Calculated properties

We ran HSE06 on rhombohedral Lu2AsBi (R-3m) (on the lattice of La2AsBi) and found that its electronic density of states near the Fermi level (within about 0.2 eV) is 0.067 states/eV per atom.

We ran SevenNet-l3i5 (machine-learned potential) on rhombohedral Y2OSeF2 (R-3m) and found that its bulk modulus K is 104 GPa.

When monoclinic Nb2Ta3 (C2/m) (on the lattice of Nb2Mo3) is calculated with r2SCAN, the average distance from each atom to its closest neighbor is 2.751 Å and the Ta-site bond length averaged over the 8 nearest neighbours is 2.781 Å.

We ran MACE-MPA-0 (machine-learned potential) on GdSnN (P4/nmm) and found that its stiffness matrix element C44 is 6.78 GPa, its ν (Hill average) is 0.314, its isotropic aggregate VP is 2.600 km s⁻¹, its vt (polycrystal) is 1.353 km s⁻¹ and its Debye temperature from elastic constants is 160.2 K.

We ran GW (G₀W₀@r²SCAN) on monoclinic Na2H2Cl3F (Pm) and found that its calculated VBM–CBM gap is 8.38 eV.

When tetragonal Au2GaBS4 (I-4) is calculated with HSE06, the calculated minimum direct band gap is 1.761 eV.

When Cu2HgSnSeSTe2 (P1) is calculated with HSE06, the ΔE_mix vs. C2 Cu2HgSnSe2Te2 and C2 Cu2HgSnS2Te2 is 0.433 meV per atom.

When tetragonal ZrNbAs (I4/mmm) (-0.8% biaxial strain in the (001) plane) is calculated with HSE06 (remark: doubtful), the strain energy is 2.392 meV per atom.

We ran DSH on monoclinic Ge3S5Se (Cm) and found that its calculated VBM–CBM gap is 1.26 eV.

When tetragonal NbTa2Mo5 (I4/mmm) is calculated with PBEsol (remark: without LO-TO splitting), the maximum zone-center phonon frequency (no LO-TO splitting) is 262 cm⁻¹.

When trigonal Cd2STe (P3m1) is calculated with LDA, the calculated VBM–CBM gap is 0.00 eV.

When rhombohedral GdScO2 (R-3m) (at 8 GPa) is calculated with PBEsol, the total magnetic moment per atom is 1.75 μB/atom.

When cubic Na2Rh (Fm-3m) is calculated with HSE06 (remark: doubtful: the run may have ended in a false, metastable or unconverged electronic or spin state; without LO-TO splitting), the maximum zone-center phonon frequency (no LO-TO splitting) is 120 cm⁻¹.

When hexagonal Sc3PtGa2Al3 (P-62m) is calculated with PBEsol (remark: without LO-TO splitting), the maximum zone-center phonon frequency (no LO-TO splitting) is 371 cm⁻¹.

When trigonal Y3Sb2Te (P-3m1) is calculated with LDA, the stiffness matrix element C33 is 102.7 GPa, the stiffness matrix element C44 is 61.97 GPa, the ν (Hill average) is 0.251, the isotropic aggregate VP is 4.434 km s⁻¹, the vt (polycrystal) is 2.556 km s⁻¹ and the Debye temperature from elastic constants is 279.2 K.

When orthorhombic GaAl2As3 (Imm2) is calculated with SCAN, the calculated minimum direct band gap is 1.819 eV.

We ran HSE06 on Zr2InN (R-3m) (remark: without LO-TO splitting) and found that its maximum zone-center phonon frequency (no LO-TO splitting) is 528 cm⁻¹.

We ran r²SCAN+D3(BJ) on monoclinic Y2ScAu3O6 (C2/m) and found that its average high-frequency dielectric constant is 5.562 and its long-wavelength index of refraction (isotropic average) is 2.358.

When hexagonal HfTe (P-6m2) (at 2 GPa) is calculated with TM, the electronic density of states near the Fermi level (within about 0.2 eV) is 0.114 states/eV per atom.

When orthorhombic La2Se3S (Imm2) is calculated with PBEsol (remark: doubtful), the total (electronic + ionic) dielectric constant is 15.9.

We ran LAK on rhombohedral WRu (R3) and found that its electronic density of states near the Fermi level (within about 0.2 eV) is 0.824 states/eV per atom.

We ran HSE06 on In2GaAlSb3As (P1) and found that its mass density is 5.266 g/cm3, its average distance from each atom to its closest neighbor is 2.599 Å, its lattice parameter along the a axis is 6.240 Å, its b is 6.242 Å, its lattice constant c is 7.598 Å and its mean separation ⟨d⟩ between arsenic and its 4 closest neighbors is 2.582 Å.

When cubic CsRbKSb (F-43m) is calculated with PET-MAD-S 1.6+D3(BJ) (machine-learned potential), the softest optical mode frequency at q = 0 (negative if unstable) is 55.90 cm⁻¹.

When monoclinic Sr5MgO6 (C2/m) is calculated with MACE-MPA-0 (machine-learned potential), the softest optical mode frequency at q = 0 (negative if unstable) is -106.4 cm⁻¹.

We ran SevenNet-0+D3(BJ) (machine-learned potential) on monoclinic GaSeBr (P2_1/m) (remark: doubtful: it relaxed to a cell whose proportions differ from the given one's by over 8%; without LO-TO splitting) and found that its maximum zone-center phonon frequency (no LO-TO splitting) is 305 cm⁻¹.

We ran r2SCAN on rhombohedral Ga5Al2P3Sb4 (R3m) (at 4.5 GPa) and found that its lattice parameter along the a axis is 4.056 Å, its lattice constant c is 69.72 Å, its mass density is 4.929 g/cm3, its average distance from each atom to its closest neighbor is 2.434 Å, its shortest Al nearest-neighbour distance is 2.328 Å and its first-shell Al bond distance (max.) is 2.550 Å.

When rhombohedral Ba2LaTaO6 (R-3) (+1.6% uniaxial strain along [1-100]) is calculated with ωB97X (remark: doubtful: the cells may differ in a second way, such as a distortion that only some of them made, so their differences needn't come from the stated change), the calculated minimum direct band gap is 10.30 eV.

We ran r2SCAN on tetragonal Sr3CaGa2 (P4/mmm) and found that its ρ(300 K) is 46.7 μΩ-cm.

We ran LDA on tetragonal HfTiZnIn (P4mm) and found that its heat of formation is -0.23 eV atom⁻¹.

We ran PET-MAD-S 1.6 (machine-learned potential) on tetragonal HfTi2Al4 (I4/mmm) and found that its softest optical mode frequency at q = 0 (negative if unstable) is 118.1 cm⁻¹.

We ran HSE12s on rhombohedral BaSeSO6 (R3) (+1.6% biaxial strain in the (0001) plane) and found that its calculated VBM–CBM gap is 5.82 eV.

We ran LDA on trigonal RbLiGeF6 (P312) and found that its calculated minimum direct band gap is 6.177 eV.